{"formula": "NaPtPb2", "sg": "Cmcm", "xc": "DFT (r2SCAN)", "hyperbolic window width [eV]": 0.00, "avg. Im ε_inter for λ from 800 to 2500 nm": 37}
{"formula": "Bi₃AgBa", "sg": "No. 31", "xc": "r2SCAN+rVV10", "hyperbolic window width [eV]": 0.00, "avg. Im ε_inter for λ from 800 to 2500 nm": 36}
{"formula": "Ga₅Ag₁₂Sr₂", "sg": "No. 166", "xc": "DFT (r2SCAN)", "hyperbolic window width [eV]": 0.00, "avg. Im ε_inter for λ from 800 to 2500 nm": 67}
{"formula": "Pd₄CaSi₂", "sg": "No. 136", "xc": "DFT (r2SCAN)", "hyperbolic window width [eV]": 0.00, "avg. Im ε_inter for λ from 800 to 2500 nm": 36}
{"formula": "Nb₄C₂AsP", "sg": "No. 187", "xc": "DFT (r2SCAN)", "hyperbolic window width [eV]": 0.00, "avg. Im ε_inter for λ from 800 to 2500 nm": 34}
{"formula": "In₂Mg₅Sr", "sg": "No. 71", "xc": "DFT (r2SCAN)", "hyperbolic window width [eV]": 0.00, "avg. Im ε_inter for λ from 800 to 2500 nm": 28}
{"formula": "Au₂PdY₃", "sg": "No. 123", "xc": "DFT (r2SCAN)", "hyperbolic window width [eV]": 0.00, "avg. Im ε_inter for λ from 800 to 2500 nm": 22}
{"formula": "SnGa₃In₄Ba₂", "sg": "No. 115", "xc": "DFT (r2SCAN)", "hyperbolic window width [eV]": 0.00, "avg. Im ε_inter for λ from 800 to 2500 nm": 29}